First-principles data

When the reaction Hf(MeCp)2(NH)* → Hf(MeCp)(NH)* + (MeCp)* on Hf/N-terminated HfN(100) is calculated with rev-vdW-DF2 (remark: this method puts whole depositions too far uphill; an adsorbate's ring lies on the surface, and has nearly left its metal), the ΔrE for separately adsorbed species is -0.11 eV.
We ran RPBE//rev-vdW-DF2 on the reaction SiH2I2* → SiH2I* + I* on Si-terminated tetragonal WSi2(112) precovered with 12.9 O per nm² (1.24 nm² cell) (remark: not checked against measurements; the surface itself rearranges; it may split as it lands; may include a further rebuilding of the surface) and found that its ΔrE for separately adsorbed species is 0.19 eV.
We ran rev-vdW-DF2 on the reaction SiH2Cl2* → SiHCl2* + H* on Si-terminated MnP-type RhSi(011) (axes b < a < c) precovered with 4.4 PF3 per nm² (1.58 nm² cell) (remark: not checked against measurements) and found that its ΔrE for separately adsorbed species is -0.13 eV.
We ran r²SCAN+rVV10//rev-vdW-DF2 on Si2H6(ads) → 2 SiH3(ads) on Mo(110) with 6.2 preadsorbed I atoms per nm² (1.12 nm² cell) (remark: not checked against measurements; it may split as it lands; an adsorbed state may be short-lived) and found that its ΔrE for separately adsorbed species is -1.51 eV.
We ran r²SCAN+rVV10//rev-vdW-DF2 on the reaction BOC(CH3)(CHC(CH3)(O))* → acac* + B* on Rh(100) (acac: acetylacetonate) (remark: not checked against measurements) and found that its ΔrE for separately adsorbed species is 0.09 eV.
We ran HSE06-D3(BJ)//r²SCAN+rVV10 on the reaction F* + H* → HF(g) (recombinative desorption) at the two atoms of one dimer (Ge-F and Sn-H) on Ge(001) 2×1 surface without co-adsorbates (2.56 nm² cell) (remark: not checked against measurements) and found that its net reaction energy to the desorbed, separated products is 1.04 eV, its energy of reaction to the adsorbed products (desorption not included) is 0.84 eV and its product desorption energy is 0.20 eV.
When the reaction Al(CH3CH(CH2)CH3)(acac)* → Al(acac)* + CH3CH(CH2)CH3* on Al/Cu-terminated η2-CuAl(001) (axes b < c < a) (acac: acetylacetonate) is calculated with rev-vdW-DF2 (remark: this method puts whole depositions too far uphill), the ΔrE for separately adsorbed species is 0.50 eV.
We ran RPBE//rev-vdW-DF2 on the dissociation of SiHBr* into SiH* and Br* on the Si-terminated HfSi(210) surface (lattice parameters b < c < a) (remark: not checked against measurements) and found that its ΔrE for separately adsorbed species is -0.22 eV.
We ran r²SCAN on r²SCAN+rVV10 geometries on the reaction Al-O + HF → Al-F + H-O of one molecule with one Al-O bond in a-MgAl2O4 (mean over 3 typical bonds) (remark: the same calculation in r2SCAN+rVV10 missed its lab check on reaction energies; a learned potential made the glass; the search is unsure in glasses with a metal; many such bonds gave no path; at some sites the attacked bond doesn't fully break; at some sites it includes a lasting rearrangement of the glass) and found that its reaction energy relative to the gas-phase molecule and the pristine glass (negative = exothermic) is -0.29 eV.
When the fragmentation of adsorbed CH2OH into CH2 and OH adspecies on Al-terminated NiAl(100) is calculated with r²SCAN+rVV10//rev-vdW-DF2 (remark: not checked against measurements), the ΔrE for separately adsorbed species is -1.89 eV.
When the reaction W-O + NH3 → W-NH2 + H-O of one molecule with one W-O bond in amorphous WO3 (at one 1.69 Å bond picked as typical, with the attacked W bonded to 6 O, and the leaving O to 1 W) is calculated with rev-vdW-DF2 on r²SCAN+rVV10 geometries (remark: the same calculation in r2SCAN+rVV10 missed its lab check on reaction energies; a learned potential made the glass; its cells are open ones, with large voids; the search is unsure in glasses with a metal; the attacked bond doesn't fully break), the reaction energy relative to the gas-phase molecule and the pristine glass (negative = exothermic) is 0.16 eV.
When the etch step *IrF5 + *F → IrF6(g) (the Ir is an adatom, and takes F from the terrace) on Ir(111) with 8.8 F/nm² on the terrace (1.02 nm² cell) is calculated with rev-vdW-DF2//r²SCAN+rVV10 (remark: not checked against measurements; the path was followed in a higher electronic state), the ΔE_rxn before desorption of the products is 0.58 eV.
When the etch step (*N)2(*NH)SiH + HCl(g) → (*N)2(*NH)SiCl + H2(g) (HCl replacing H) on β-Si3N4(0001) with 6.0 NH2 and 6.0 NH per nm² (1.50 nm² cell) is calculated with HSE06-D3(BJ)//r²SCAN+rVV10 with a ωB97M-V cluster correction (remark: not checked against measurements), the reaction energy from separated reactants to separated products is -1.03 eV, the final-state energy relative to the separated reactants (products still adsorbed) is -1.09 eV and the desorption energy of the gas-phase product is 0.06 eV.
When the reaction Zn-O + HBr → Zn-Br + H-O of one molecule with one Zn-O bond in a-InGaZnO4 (at one 2.01 Å bond picked as typical, with the attacked Zn bonded to 4 O, and the leaving O to 2 Zn and 2 In at angles of 107°, 118° and 127° to the bond) is calculated with rev-vdW-DF2 on r²SCAN+rVV10 geometries (remark: the same calculation in r2SCAN+rVV10 missed its lab check on reaction energies; a learned potential made the glass; other bonds change too; the search is unsure in glasses with a metal; the molecule falls apart with no barrier), the reaction energy relative to the gas-phase molecule and the pristine glass (negative = exothermic) is 1.42 eV.
We ran r²SCAN+rVV10//rev-vdW-DF2 on bond scission in adsorbed Ti(CH3)2 yielding Ti(CH2)(CH3)* + H* on the Si/Ti-terminated (131) plane of the C54 polymorph of TiSi2 (Miller indices for a < b < c) (remark: this method puts whole depositions too far uphill) and found that its ΔrE for separately adsorbed species is 0.61 eV.
We ran r²SCAN on r²SCAN+rVV10 geometries on the reaction Se-Se + H2 → Se-H + H-Se of one molecule with one Se-Se bond in a-GeSe2 (lowest found in a search over such bonds) (remark: the same calculation in r2SCAN+rVV10 missed its lab check on reaction energies; a learned potential made the glass) and found that its reaction energy relative to the gas-phase molecule and the pristine glass (negative = exothermic) is -0.23 eV.
When the reaction NMe2* → MeN=CH2* + H* (ligand's decomposition on a metal; following HNMe2 → NMe2* + H) on bare Ta(110) (1.23 nm² cell) is calculated with RPBE//r²SCAN+rVV10 (remark: not checked against measurements; other bonds change too; the starting surface has a lower form), the E_rxn is -2.42 eV.
When PtF6* + B* -> PtF5* + BF* on Pt (111) is calculated with RPBE//rev-vdW-DF2 (remark: this method puts whole depositions too far uphill), the ΔrE for separately adsorbed species is -2.82 eV.
When the etch step ClF3(g) → Cl (on 1 Ta) + 3 F (each on 1 Ta) (ClF3 breaking its Cl-F bond) on pristine TaC(100) surface (1.29 nm² cell) is calculated with r²SCAN+rVV10 (remark: not checked against measurements), the product energy with respect to the separated reactants is -13.75 eV.
When SiF2CH3(ads) → SiFCH3(ads) + F(ads) on CoSi2(110) with mixed Co/Si termination is calculated with rev-vdW-DF2 (remark: not checked against measurements), the ΔrE for separately adsorbed species is 0.26 eV.
When the splitting of surface-bound SiH4 into adsorbed SiH3 and one hydrogen adatom on the silicon-terminated (110) face of Mo3Si precovered with 8.9 chlorine atoms per square nanometer (1.35 nm² cell) is calculated with RPBE//rev-vdW-DF2 (remark: not checked against measurements; the layer rearranges into a higher form than its reference, and a lower one may exist), the ΔrE for separately adsorbed species is 1.43 eV.
When the reaction Ge-S + H2S → Ge-SH + H-S of one molecule with one Ge-S bond in a-GeS2 (at one 2.15 Å bond picked for a low transition state, with the attacked Ge bonded to 3 S, and the leaving S to 2 Ge at an angle of 105° to the bond) is calculated with PBE0-D3(BJ) on r²SCAN+rVV10 geometries (remark: the same calculation in r2SCAN+rVV10 missed its lab check on reaction energies; a learned potential made the glass; the attacked bond doesn't fully break), the reaction energy relative to the gas-phase molecule and the pristine glass (negative = exothermic) is -1.04 eV.
We ran optB88-vdW//rev-vdW-DF2 on surface step Mo(N(CH3)2)4(NH3)* → Mo(N(CH3)2)4(NH2)* + H*, β-Mo2N(001), Mo/N termination (remark: this method puts whole depositions too far uphill) and found that its ΔrE for separately adsorbed species is -1.27 eV.
We ran rev-vdW-DF2//r²SCAN+rVV10 on the reaction O-H* + O-Zn(OH)* → (O)2Zn* + H2O (condensation; following O-H* + ZnMe2 → O-ZnMe* + CH4 and then O-ZnMe* + H2O → O-Zn(OH)* + CH4; the grafted Zn is bonded to one O and one OH of the surface) on wurtzite-phase ZnO(0001) ALD starting surface with 5.6 bridging hydroxyls (OH) per nm² (1.08 nm² cell) (remark: not checked against measurements; may be largely strain; the polar slab has an unscreened field) and found that its net reaction energy to the desorbed, separated products is 1.89 eV, its energy of reaction to the adsorbed products (desorption not included) is 1.04 eV and its product desorption energy is 0.85 eV.